{"compound": "c-[C(CHC)CH(O)CHCHCHCH]* + O* → c-[C(CHC)CH(O)CHCCHCH]* + OH* on Ru(10-11)", "method": "rev-vdW-DF2", "remark": "not checked against measurements", "reaction energy with each species adsorbed separately [eV]": 0.53}
{"compound": "reaction of adsorbed HI with adsorbed O to form adsorbed OH and adsorbed I on molybdenum (321)", "method": "rev-vdW-DF2", "remark": "not checked against measurements", "reaction energy with each species adsorbed separately [eV]": -1.69}